Formula	Space group	Functional	Remark	Result	observed
LiGaSe2	Pna2_1, #33	DFT-r2SCAN	-	ε_inf 5.28; vibrational part of the static dielectric constant 2.67; optical refractive index 2.30; birefringence Δn 0.057; sub-bandgap reflectance 0.155; α_e 13.2 Å³ per formula unit	-
BiPS4	Ibca, #73	r2SCAN and r2SCAN+rVV10	has imaginary modes	ε_inf 7.49; optical refractive index 2.74; birefringence Δn 0.034; sub-bandgap reflectance 0.216; α_e 23.4 Å³ per formula unit; highest longitudinal-optic (LO) polar mode frequency 579 cm-1	-
SiS2	P2_1/c, #14	r2SCAN and r2SCAN+rVV10	-	ε_inf 4.36; vibrational part of the static dielectric constant 1.33; optical refractive index 2.09; birefringence Δn 0.269; sub-bandgap reflectance 0.124; α_e 8.66 Å³ per formula unit	-
AgGaSiS4	I-4, #82	DFT-r2SCAN	-	ε_inf 5.46; vibrational part of the static dielectric constant 2.72; optical refractive index 2.34; birefringence Δn 0.017; sub-bandgap reflectance 0.160; α_e 22.1 Å³ per formula unit	-
SrLaZnRuO6	Pc, #7	r2SCAN and HSE06	-	ε_inf 5.31; vibrational part of the static dielectric constant 20.3; optical refractive index 2.31; birefringence Δn 0.024; sub-bandgap reflectance 0.156; α_e 17.4 Å³ per formula unit	-
spinel Li2ZnCl4	-	DFT-HSE06	-	ε_inf 2.93; optical refractive index 1.71; birefringence Δn 0.000; sub-bandgap reflectance 0.069; α_e 12.8 Å³ per formula unit	-
NaHoSe2	R-3m, #166	r2SCAN and r2SCAN+rVV10	-	ε_inf 5.47; vibrational part of the static dielectric constant 7.33; optical refractive index 2.34; birefringence Δn 0.298; sub-bandgap reflectance 0.161; α_e 14.2 Å³ per formula unit	-
Tb(SeO3)Cl	Pnma, #62	DFT-r2SCAN	-	ε_inf 3.19; vibrational part of the static dielectric constant 5.19; optical refractive index 1.79; birefringence Δn 0.101; sub-bandgap reflectance 0.079; α_e 11.3 Å³ per formula unit	-
Sr3InCrO6	R-3c, #167	r2SCAN+U and HSE06	-	ε_inf 3.87; vibrational part of the static dielectric constant 8.63; optical refractive index 1.97; birefringence Δn 0.138; sub-bandgap reflectance 0.106; α_e 17.7 Å³ per formula unit	-
Ni3Mo2O8(TeO3)	C2/m, #12	DFT-HSE06	-	ε_inf 4.36; optical refractive index 2.09; birefringence Δn 0.114; sub-bandgap reflectance 0.124; α_e 26.0 Å³ per formula unit	-
Zn2GaO2N	Cmc2_1, #36	DFT-HSE06	-	ε_inf 4.25; optical refractive index 2.06; birefringence Δn 0.037; sub-bandgap reflectance 0.120; α_e 8.71 Å³ per formula unit	-
La4MgMo2O12	P-1	DFT-HSE06	-	ε_inf 4.44; optical refractive index 2.11; birefringence Δn 0.059; sub-bandgap reflectance 0.127; α_e 33.1 Å³ per formula unit	-
Er2O2(CN2)	P-3m1	DFT-HSE06	-	ε_inf 3.66; optical refractive index 1.91; birefringence Δn 0.291; sub-bandgap reflectance 0.098; α_e 10.5 Å³ per formula unit	-
Ba3W2O9	R-3c, #167	DFT-r2SCAN	-	ε_inf 3.91; vibrational part of the static dielectric constant 13.6; optical refractive index 1.98; birefringence Δn 0.027; sub-bandgap reflectance 0.108; α_e 24.5 Å³ per formula unit	-
Ba3(AsO4)2	R-3m, #166	DFT-r2SCAN	-	ε_inf 3.29; vibrational part of the static dielectric constant 15.3; optical refractive index 1.81; birefringence Δn 0.018; sub-bandgap reflectance 0.084; α_e 21.2 Å³ per formula unit	-
AlVMoO6	P4_2nm, #102	DFT-HSE06	-	ε_inf 6.14; optical refractive index 2.48; birefringence Δn 0.090; sub-bandgap reflectance 0.180; α_e 13.5 Å³ per formula unit	-
Cu2Ti3O8	C2/m, #12	DFT-HSE06	-	ε_inf 5.06; optical refractive index 2.25; birefringence Δn 0.274; sub-bandgap reflectance 0.148; α_e 19.4 Å³ per formula unit	-
Cs2SeCl6	Fm-3m, #225	DFT-HSE06	-	ε_inf 3.37; optical refractive index 1.84; birefringence Δn 0.000; sub-bandgap reflectance 0.087; α_e 28.0 Å³ per formula unit	-
V2O3	P-1, #2	DFT-HSE06	-	ε_inf 5.52; optical refractive index 2.35; birefringence Δn 0.141; sub-bandgap reflectance 0.162; α_e 7.45 Å³ per formula unit	-
LiNdTi2O6	Pmc21	DFT-r2SCAN	-	ε_inf 5.16; vibrational part of the static dielectric constant 30.2; optical refractive index 2.27; birefringence Δn 0.093; sub-bandgap reflectance 0.151; α_e 15.6 Å³ per formula unit	-
Mg4CdS5	I-4m2	DFT-r2SCAN	-	ε_inf 4.05; vibrational part of the static dielectric constant 2.69; optical refractive index 2.01; birefringence Δn 0.007; sub-bandgap reflectance 0.113; α_e 27.9 Å³ per formula unit	-
RbHf2Br9	P2/c	r2SCAN and r2SCAN+rVV10	-	ε_inf 3.54; vibrational part of the static dielectric constant 3.48; optical refractive index 1.88; birefringence Δn 0.050; sub-bandgap reflectance 0.093; α_e 42.4 Å³ per formula unit	-
In2P2O7	P2_1/c, #14	DFT-HSE06	-	ε_inf 2.99; optical refractive index 1.73; birefringence Δn 0.011; sub-bandgap reflectance 0.071; α_e 15.4 Å³ per formula unit	-
CaY4Si3O13	P6_3, #173	DFT-HSE06	-	ε_inf 3.27; optical refractive index 1.81; birefringence Δn 0.009; sub-bandgap reflectance 0.083; α_e 26.4 Å³ per formula unit	CaY4Si3O13 (P63/m): refractive index 1.831 (single crystal, in the basal plane, 300 K, Nd-doped)
Ca5P3F	P63/mcm	DFT-r2SCAN	has imaginary modes	ε_inf 7.47; optical refractive index 2.73; birefringence Δn 0.173; sub-bandgap reflectance 0.216; α_e 31.2 Å³ per formula unit; highest longitudinal-optic (LO) polar mode frequency 370 cm-1	-
K3Na8Fe(NO3)2(SO4)6·6H2O	R-3, #148	DFT-HSE06	-	ε_inf 2.20; optical refractive index 1.48; birefringence Δn 0.049; sub-bandgap reflectance 0.038; α_e 56.4 Å³ per formula unit	refractive index 1.502 (ungemachite, at 589 nm, in the basal plane)
W2O3(PO4)2	Pnma, #62	DFT-HSE06	-	ε_inf 3.36; optical refractive index 1.83; birefringence Δn 0.066; sub-bandgap reflectance 0.086; α_e 20.9 Å³ per formula unit	-
EuCrO4	I4_1/amd, #141	PBEsol+U	-	ε_inf 4.08; vibrational part of the static dielectric constant 4.34; optical refractive index 2.02; birefringence Δn 0.166; sub-bandgap reflectance 0.114; α_e 11.0 Å³ per formula unit	-
CuUO4	P2_1/c, #14	DFT-HSE06	-	ε_inf 4.66; optical refractive index 2.16; birefringence Δn 0.077; sub-bandgap reflectance 0.135; α_e 10.3 Å³ per formula unit	-
TlC3H2Se	P-1, #2	DFT-HSE06	-	ε_inf 5.78; optical refractive index 2.40; birefringence Δn 0.132; sub-bandgap reflectance 0.170; α_e 16.2 Å³ per formula unit	-
Ba2TbSbO6	Fm-3m	DFT-r2SCAN	has imaginary modes	ε_inf 3.98; vibrational part of the static dielectric constant 18.7; optical refractive index 1.99; birefringence Δn 0.000; sub-bandgap reflectance 0.110; α_e 18.0 Å³ per formula unit	-
AgNbO3	Cmcm, #63	DFT-HSE06	-	ε_inf 6.27; optical refractive index 2.50; birefringence Δn 0.012; sub-bandgap reflectance 0.184; α_e 9.22 Å³ per formula unit	-